K2MgZn2Se4 (C2/m)
functional: SevenNet-l3i5 (machine-learned potential)
GH: 12.56 GPa
Hill Young's modulus EH: 32.49 GPa
maximum zone-centre phonon frequency ω_max of the modelled cell: 247.9 cm^-1
Poisson's ratio νH in the Hill approximation: 0.293
vL (polycrystal): 3.324 km/s
S-wave velocity of the polycrystalline material: 1.798 km/s

ZrTa2AlC2 (P63mc)
functional: r2SCAN meta-GGA
cell parameter a: 3.183 angstrom
c-axis length: 19.24 angstrom
mass per unit volume: 9.913 g/cm3
mean nearest-neighbour distance: 2.325 angstrom

Bi₃SbO₂Se₄ (Cm)
functional: GGA-PBEsol
calculated min. direct gap: 1.101 eV

Fr₆H₂BrCl₃ (Cm), +3% biaxial strain in the (100) plane
functional: GGA-PBEsol
mean atomic volume: 42.1 Å³ per atom